Simulation summary

At the r2SCAN+D3(BJ)-ATM level, WC-type MoN (P-6m2) shows a DOS within ~0.4 eV of EF of 0.550 states/eV per atom.
At the HSE level, Pb substituting for Al (site 2 of 2) in MgZr12Al3 (P4/mmm) (1 in 6) (remark: doubtful: it includes the strain energy of another functional's geometry) shows a substitutional energy of 0.35 eV.